the first intermediate in the aqueous cleavage of the Si-Ge bond of Si(GeH3)(OH)2-GeH3 (a cluster model of SiGe) by HF2⁻, 2 further explicit waters, etchant at 1 mol/L, associative path; at this point: adduct by B3LYP-D4/C-PCM => Si–Ge distance to the leaving group 2.403 Å, length of the new Si-F bond 1.795 Å, ∠(new ligand–central atom–leaving group) 87 deg
the first intermediate in the aqueous cleavage of the Si-Ge bond of Si(GeH3)(OH)2-GeH3 (a cluster model of SiGe) by water, 6 further explicit waters, in pure water, associative path; at this point: adduct by B3LYP-D4/C-PCM => Si–Ge distance to the leaving group 2.483 Å
the second transition state in the aqueous oxidation of the Si-Ge bond of Si(GeH3)(OH)2-GeH3 (a cluster model of SiGe) by H2O2, 4 further explicit waters, etchant at 1 mol/L, multistep oxidation; at this point: Ge-O forms, Si-Ge breaks, O-O breaks and 2 H transfers by B3LYP-D4/C-PCM => Si–Ge distance to the leaving group 2.554 Å, abs(ν_imag) 381 1/cm
the second transition state in the aqueous cleavage of the Si-Ge bond of Si(GeH3)(OH)2-GeH3 (a cluster model of SiGe) by OH⁻, 4 further explicit waters, etchant at 1 mol/L, associative path; at this point: Si-Ge breaks by B3LYP-D4/C-PCM => Si–Ge distance to the leaving group 2.845 Å, abs(ν_imag) 48 1/cm
second transition state in the aqueous oxidation of the Si-Ge bond of Si(OH)-Ge at a corner of a ten-atom cage cut from silicon and capped with H, as on a (111) face, with Si elsewhere (a cluster model of SiGe) by HO2⁻, 3 further explicit waters, etchant at 1 mol/L, multistep oxidation; at this point: Ge-O forms, Si-Ge breaks and O-O breaks by B3LYP-D4/C-PCM => Si–Ge distance to the leaving group 2.743 Å, abs(ν_imag) 387 1/cm
intermediate of H2SO5-mediated oxidation of the Si–Ge bond of Si(GeH3)2(OH)–GeH3, a cluster model of SiGe, in water, 3 further explicit waters, etchant at 1 mol/L, its parts already together, multistep oxidation; at this point: adduct by B3LYP-D4/C-PCM => Si–Ge distance to the leaving group 2.397 Å
the first intermediate in the aqueous cleavage of the Si-Ge bond of SiH(OH)2-GeH3 (a cluster model of SiGe) by HF2⁻ with NH4⁺, 3 further explicit waters, etchant at 1 mol/L, its parts already together, associative path; at this point: adduct by B3LYP-D4/C-PCM => Si–Ge distance to the leaving group 2.407 Å, length of the new Si-F bond 1.795 Å, ∠(new ligand–central atom–leaving group) 90 deg
first transition structure for solution-phase (water) oxidation of the Si–Ge linkage of Si(GeH3)(OH)F–GeH3, a cluster model of SiGe, by H2O2, 3 further explicit waters, etchant at 1 mol/L, multistep oxidation; at this point: Si-O forms and H transfer by B3LYP-D4/C-PCM => Si–Ge distance to the leaving group 2.406 Å, abs(ν_imag) 505 1/cm, internuclear distance of the nascent Si–O bond 1.993 Å, ∠(incoming group···central atom–leaving group) 86 deg
the second intermediate in the aqueous cleavage of the Si-Ge bond of Si(GeH3)(OH)F-GeH3 (a cluster model of SiGe) by water, 3 further explicit waters, in pure water, associative path; at this point: with the bond broken and a new group on the center by B3LYP-D4/C-PCM => Si–Ge distance to the leaving group 4.442 Å
the first intermediate in the aqueous oxidation of the Si-Ge bond of SiH(OH)2-GeH3 (a cluster model of SiGe) by H2O2 with HF, 3 further explicit waters, etchant at 1 mol/L, its parts already together, multistep oxidation; at this point: adduct by B3LYP-D4/C-PCM => Si–Ge distance to the leaving group 2.406 Å
initial intermediate of water attack, assisted by NH3, on the Si-Ge bond in Si(OH)3-GeH3, a cluster model for SiGe, in aqueous solution, 3 further explicit waters, etchant at 1 mol/L, associative path; at this point: adduct by B3LYP-D4/C-PCM => Si–Ge distance to the leaving group 2.405 Å
first intermediate in the aqueous cleavage of the Si-Ge bond of SiF3-Ge(GeH3)3 (a cluster model of SiGe) by F⁻, 3 further explicit waters, etchant at 1 mol/L, associative path; at this point: adduct by B3LYP-D4/C-PCM => Si–Ge distance to the leaving group 2.394 Å
second transition state in the aqueous cleavage of the Si-Ge bond of Si(OH)-Ge at a corner of a ten-atom cage cut from silicon and capped with H, as on a (111) face, with Si elsewhere (a cluster model of SiGe) by water, 3 further explicit waters, in pure water, direct path with no adduct; at this point: H transfer by B3LYP-D4/C-PCM => Si–Ge distance to the leaving group 4.747 Å, abs(ν_imag) 891 1/cm